Calculated properties

| formula | symmetry | case | theory | remark | result |
|---|---|---|---|---|---|
| tetragonal Pd4Pt4Bi | I4/mmm | - | r2SCAN | - | ΔE_f -0.10 eV/atom |
| Zr2Si2SbSe | P4/nmm | - | r2SCAN | - | theoretical density 6.26 g/cm3; energy above the convex hull of competing phases 14 meV atom⁻¹; atomization energy per atom 5.21 eV/atom; DOS at E_F 0.26 per eV per atom |
| ZnBeTe2 | P-4m2 | - | r2SCAN | - | incompressibility 54 GPa |
| tetragonal Ra3SiO5 | I4/mcm | O(i) defect | r2SCAN | - | relaxation volume Ω_rel of an interstitial oxygen atom 21.1 Å^3; O-induced change in net cell magnetic moment (one atom added) 2 μB |
| trigonal Mg3CH3Br5 | P31m | - | r2SCAN+rVV10 | - | V/N 19.1 Å^3/atom |
| Ta4CN3 | P-6m2 | (20-21) surface | r2SCAN | - | surface energy γ 3.01 J/m² |
| tetragonal Cs2Ba3W3Re2O20 | I41/a | - | r2SCAN | - | net spin moment 0.00 μ_B/atom |
| (01-12)-oriented rhombohedral LuBiO2 surface | R-3m | - | r2SCAN | on (01−12), next to Lu and O | r2SCAN E_act for surface dissociation of H2 (gas-phase initial state) 0.6 eV; r2SCAN E_act for H2_ads dissociation 0.73 eV; r2SCAN TS energy for H2 dissociation relative to the gas-phase molecule and clean surface 0.60 eV |
| trigonal FeSi16C15 | P3m1 | - | r2SCAN | - | V/N 10.7 Å^3/atom |
| rhombohedral CdInPTe | R3m | - | the study of doping limits (r2SCAN+rVV10, against HSE06's band edges) | - | VBM-referenced Fermi energy at the hole-doping limit 0.15 eV; n-type doping limit below the CBM -0.59 eV |
| triclinic In17PaMo2TcO36 | P1 | - | r2SCAN | - | theoretical density 7.17 g/cm3; energy above the convex hull of competing phases 36 meV atom⁻¹; atomization energy per atom 4.90 eV/atom |
| tetragonal ordered Zr0.2Ti0.8N | I4/m | - | r2SCAN | - | ΔE_f -1.90 eV/atom |